DFT results

r2SCAN predicts that a neutral Ga vacancy (next to 1 N) in Ga2Al2NP3 in P1 (32-atom cell, from the pure elements) has a formation energy of 3.57 eV.
PBEsol predicts that a neutral vacancy on the Zn sublattice in monoclinic ZnCaTeO5 in C2/c, No. 15 (relative to the pure elements, supercell of 32 atoms) has a formation energy of 6.19 eV.
HSE06 predicts that a neutral Sc antisite on the Ru site in tetragonal Al2RuSc3 in P4/mmm, No. 123 (relative to the pure elements, supercell of 24 atoms) (remark: doubtful: it includes the strain energy of another functional's geometry) has a formation energy of 2.76 eV.
PBEsol predicts that a neutral vanadium antisite on the Ti site in monoclinic V2TiBaO8 in C2/m, No. 12 (relative to the pure elements, supercell of 48 atoms) has a formation energy of 2.46 eV.
r2SCAN gives a neutral H interstitial in tetragonal PdLaMgSi2 in I-4m2, No. 119 (relative to the pure elements, supercell of 25 atoms) (remark: doubtful: a label or description may not fit the structure that was computed) a formation energy of 0.34 eV.
PET-MAD-S 1.6 (machine-learned potential) predicts that a neutral Se vacancy (site 1 of 6) in Cd7Se6Te in R3m (42-atom cell, from the pure elements) has a formation energy of 2.94 eV.
HSE06 gives a neutral Sc vacancy in Mg3Sc3Rh2 in P-62m (24-atom cell, from the pure elements) (remark: doubtful: it includes the strain energy of another functional's geometry) a formation energy of 2.99 eV.
LDA gives a neutral vacancy on the Rh sublattice (site 3 of 3) in orthorhombic Al6PtRh5 in Cmmm, No. 65 (relative to the pure elements, supercell of 36 atoms) (remark: doubtful: it includes the strain energy of another functional's geometry) a formation energy of 2.04 eV.
SCAN+rVV10 predicts that a neutral Nb vacancy (site 3 of 5) in TaNb7P8 in Amm2 (32-atom cell, from the pure elements) (remark: doubtful: it includes the strain energy of another functional's geometry) has a formation energy of 4.85 eV.
r²SCAN+D3(BJ)+SOC gives a neutral vacancy on the Ba sublattice (20-fold site) in monoclinic Rh7Ba3B2 in C2/m, No. 12 (relative to the pure elements, supercell of 36 atoms) (remark: doubtful: it includes the strain energy of another functional's geometry) a formation energy of 2.89 eV.
MACE-MPA-0 (machine-learned potential) predicts that a neutral vacancy on the Ga sublattice in tetragonal GaIn2Zr in I4/mmm, No. 139 (relative to the pure elements, supercell of 36 atoms) has a formation energy of 1.58 eV.
SevenNet-l3i5+D3(BJ) (machine-learned potential) gives a neutral F interstitial in tetragonal beryllium hydride (BeH2) in I-42d, No. 122 (relative to the pure elements, supercell of 48 atoms) a formation energy of -3.88 eV.
PET-OMat-S (machine-learned potential) predicts that a neutral Rh antisite on the Ru site in tetragonal Al3Rh2Ru in P4/mmm, No. 123 (relative to the pure elements, supercell of 24 atoms) has a formation energy of -0.98 eV.
PBEsol predicts that a neutral O interstitial in triclinic KIBr6 in P-1, No. 2 (relative to the pure elements, supercell of 24 atoms) has a formation energy of 0.33 eV.
PBEsol predicts that a neutral vacancy on the O sublattice (next to 2 Ge and 1 Sn) in monoclinic SnGe2SiO8 in P2/m, No. 10 (relative to the pure elements, supercell of 48 atoms) has a formation energy of 4.02 eV.
PBEsol gives a neutral vacancy on the Pt sublattice in a sheet of Pt3MnO8 (relative to the pure elements, supercell of 36 atoms) (remark: not the ground state) a formation energy of 2.91 eV.
PBEsol gives a neutral vacancy on the Zr sublattice in tetragonal Nb4Ta3Zr in P4/mmm, No. 123 (relative to the pure elements, supercell of 32 atoms) a formation energy of 2.11 eV.
BEEF-vdW predicts that a neutral Hg vacancy in Cu2HgSnS2Se2 in C2 (32-atom cell, from the pure elements) (remark: doubtful: it includes the strain energy of another functional's geometry) has a formation energy of 0.34 eV.
HSE06 predicts that a neutral vacancy on the O sublattice (site 4 of 4) in monoclinic Ta2ZrMgO8 in P2, No. 3 (relative to the pure elements, supercell of 24 atoms) (remark: doubtful: it includes the strain energy of another functional's geometry) has a formation energy of 6.16 eV.
HSE06 gives a neutral vacancy on the F sublattice (site 5 of 6) in triclinic K2AsHF6 in P1, No. 1 (relative to the pure elements, supercell of 30 atoms) a formation energy of 4.37 eV.
HSE06 predicts that a neutral Kr interstitial in H4CoO2Br2 in C2/m (27-atom cell, from the pure elements) (remark: doubtful: it includes the strain energy of another functional's geometry) has a formation energy of 1.90 eV.
r²SCAN+rVV10 gives a neutral In antisite on the Sb site (site 4 of 6) in trigonal GaIn2Sb3 in P3m1, No. 156 (relative to the pure elements, supercell of 36 atoms) (remark: doubtful) a formation energy of 1.44 eV.
r2SCAN predicts that a neutral Hf vacancy in HfTiNi2Si2 in Pmn21 (24-atom cell, from the pure elements) has a formation energy of 4.08 eV.
LAK predicts that a neutral vacancy on the Mg sublattice in NiAs-type magnesium selenide (in the selenium-rich limit, using a cell of 36 atoms) (remark: doubtful: it includes the strain energy of another functional's geometry) has a formation energy of 1.89 eV.